Simulation summary

| Formula | System | Theory | Remark | Decadic logarithm of the uptake rate ratio r(W(110))/r(SiO2) at 150 °C | Decadic logarithm of the uptake rate ratio r(W(110))/r(SiO2) at 250 °C | Decadic logarithm of the uptake rate ratio r(W(110))/r(SiO2) at 350 °C |
|---|---|---|---|---|---|---|
| bare W(110) versus amorphous SiO2 with 4.1 OH per nm² | initial uptake of (cyclopentadienyl)tris(dimethylamido)hafnium after the inhibitor pyrrole (100 Pa; a full layer wherever it stays), precursor at 10 Pa | transition-state theory on rev-vdW-DF2//r2SCAN+rVV10 (no better than guessing on published processes) | this method missed its lab check on sticking probabilities; first steps on ideal surfaces, not a film's selectivity; one patch of a glass that a learned potential made; the slab has a lower form; this approach missed its lab check on selectivity; uptake on SiO2 is rough; uptake on W(110) is rough | -17.5 | -16.2 | -15.3 |